At the r2SCAN meta-GGA level, Mg4Cu2In (R-3m) shows a density of 4.315 g/cm³, a mean distance to the nearest neighbour of 2.695 Å, a lattice constant a of 4.584 Å, a lattice constant c of 21.52 Å and a mean distance from the Cu site to its 11 nearest neighbours of 2.884 Å.

According to PBEsol+DMFT, FeNi$_{5}$ (P4/mmm) has a theoretical band gap of 0.00 eV.

At the r2SCAN meta-GGA level, BiLaNa$_{2}$S$_{3}$Te (Pm) (-0.5% uniaxial strain along [001]) shows a volume of 26.9 Å³ per atom.

At the PBEsol+DMFT level, Al$_{2}$GaV$_{3}$Zn$_{6}$ (C2/m) (-1.5% biaxial strain in the (001) plane) shows a largest lasting moment of a d shell in the paramagnet of 0.297 μB, a largest instantaneous moment of a d shell of 1.943 μB and a mass enhancement of the quasiparticles of 1.317.

According to PET-OMat-S (machine-learned potential), Nb$_{2}$Re$_{3}$ (C2/m) has a formation energy of -0.07 eV per atom.

According to EAM (force field), Al$_{2}$MoTi$_{3}$ (P-3m1) has an elastic constant C44 of 24.75 GPa, a Poisson's ratio (Hill average) of 0.365, a longitudinal speed of sound in a polycrystal of 5.611 km/s, a transverse speed of sound in a polycrystal of 2.586 km/s and an elastic Debye temperature of 333.0 K.

At the MACE-MPA-0+D3(BJ) (machine-learned potential) level, Rb4I3BrF4 (Amm2) (+0.5% uniaxial strain along [001]) shows an energy relative to the unstrained cell of 0.146 meV/atom and a uniaxial stress, positive in tension of 0.310 GPa.

At the DFT (PBEsol) level, In2AlGaS2Te2 (Pm) shows a density of 5.303 g/cm³, a mean distance to the nearest neighbour of 2.547 Å, a lattice constant a of 4.635 Å, a lattice constant b of 4.059 Å, a lattice constant c of 10.75 Å and a β of the conventional cell of 90.96 °.

At the HSE06 hybrid DFT level, MgRh$_{2}$Zn (P4/mmm) shows a formation energy of -0.58 eV per atom.

At the r2SCAN meta-GGA level, AuFeNi (I4mm) shows a net magnetic moment of 1.26 μB per atom.

At the DFT-LDA level, Mg$_{5}$S$_{3}$Se$_{2}$ (I-4m2) shows a bulk modulus of 57 GPa.

At the DFT (PBEsol) level, KGaS$_{2}$ (potassium thiogallate) (I4/mcm) shows a formation energy of -1.04 eV per atom.

According to optB88-vdW, AgMo$_{3}$ (P2/m) has a density of states within about 0.2 eV of the Fermi level of 0.817 states/eV per atom and a mean Fermi velocity of 3.969 10⁵ m/s.

At the MACE-MPA-0 (machine-learned potential) level, LaY2O4I (P4/mmm) shows a lowest optical phonon at the zone centre (negative if imaginary) of -28.20 cm⁻¹.

At the r2SCAN+D3(BJ)-ATM level, CdO$_{6}$Sn$_{2}$Sr (R3) shows a static dielectric constant of 10.9.

At the WC level, GeNbPd (P-6m2) shows a density of states within about 0.2 eV of the Fermi level of 0.713 states/eV per atom.